DFT results

Zr3InB (Pm-3m) by GGA-PBEsol -> E_form -0.45 eV/atom
Mg3MoP4 (Pmn2_1) by HISS+SOC (remark: without LO-TO splitting) -> highest Γ-point phonon frequency 448 cm⁻¹